Calculations on Ca5Mn4O10 (space group C2) (gap: HSE06, wavelength: 589, thickness: 500) with an independent-particle absorption spectrum (r2SCAN+U, shifted to HSE06's gap) yield a theoretical absorption onset relative to the band gap of 0.03 eV, a polarization-dependent absorption edge shift of 0.04 eV, a linear absorption coefficient at a wavelength of 589 nm of 0.00 per μm, a theoretical maximum solar cell efficiency for a film 500 nm thick of 7.9 %, an index of refraction at 589 nm of 2.06 and a birefringence (λ = 589 nm) of 0.178.

Calculations on NaMgP (space group Pnma) (gap: HSE06, wavelength: 400, thickness: 500) with an independent-particle absorption spectrum (r2SCAN, shifted to HSE06's gap) yield a theoretical absorption onset relative to the band gap of 0.08 eV, a polarization-dependent absorption edge shift of 0.14 eV, a linear absorption coefficient at a wavelength of 400 nm of 5.69 per μm, a theoretical maximum solar cell efficiency for a film 500 nm thick of 10.1 %, an index of refraction at 400 nm of 3.56 and a birefringence (λ = 400 nm) of 0.239.

With an independent-particle absorption spectrum (r2SCAN+rVV10, shifted to G0W0's gap), we obtain for spinel MgSc2Se4 (space group Fd-3m) (gap: G0W0, wavelength: 480, thickness: 500) a theoretical absorption onset relative to the band gap of 0.33 eV, an index of refraction at 480 nm of 2.69 and a birefringence (λ = 480 nm) of 0.000.

Calculations on MgIn2Se4 (space group C2/m) (gap: G0W0, wavelength: 589, thickness: 500) with an independent-particle absorption spectrum (r2SCAN+rVV10, shifted to G0W0's gap) yield a theoretical absorption onset relative to the band gap of 0.22 eV, an index of refraction at 589 nm of 2.63 and a birefringence (λ = 589 nm) of 0.075.